| formula | system | functional | remark | result |
|---|---|---|---|---|
| bare (10-10) surface of GaN | ordered monolayer of the phosphonic acid C6H6F9O3P (R-PO(OH)2 → RPO3H* + H*, R = 1H,1H,2H,2H-perfluorohexyl, H* on a surface anion) | BEEF-vdW on rev-vdW-DF2 geometries | not checked against measurements; a small difference, which magnifies errors; at one density or more, protons moved, so the layer isn't quite the equation's product | ΔE_rxn per additional molecule for a coverage change from 2.03 to 2.43 nm⁻² (exothermic if negative) -4.6 eV; ΔE_rxn per additional molecule for a coverage change from 2.43 to 3.04 nm⁻² (exothermic if negative) -5.9 eV |
| HfO2 (polar orthorhombic, No. 29) doped with Sr and W on 6.25% and 6.25% of the cation sites respectively | zero external stress, one Hf28Sr2W2O64 SQS supercell, one domain, index 1 for the long axis and 3 for the polar axis, pointing along P relative to fluorite | PBEsol | not checked against measurements | stiffness matrix element C11 332 GPa; stiffness matrix element C22 365 GPa; stiffness matrix element C33 355 GPa; stiffness matrix element C23 125 GPa; stiffness matrix element C13 106 GPa; stiffness matrix element C12 132 GPa |
| gas-phase dissociative ionization e⁻ + BH(tBu)2 → B(tBu)2⁺ + H + 2 e⁻ | - | PBE0-D3(BJ)//ωB97X-D3(BJ) | not checked against measurements | 0 K thermochemical threshold energy 9.70 eV |
| α-cristobalite SiO2(101) surface with 4.9 single silanol groups per nm² | band of the antisymmetric Si-O stretch of O bonded to two Si (one mode per cell) at the reacting site before the step O-SiMe3* + SiH2(NEt2)2 → O-SiH2(NEt2)* + SiMe3(NEt2) (earlier: SiMe3(NMe2) binds at O-H and loses NMe2 as HNMe2), supercell cross-section 1.6 nm² | r²SCAN+rVV10 | - | avg. bond length (stretching bonds) 1.626 Å; Cartesian harmonic force constant k coupling the two atoms along their bond 25.6 eV/Å² |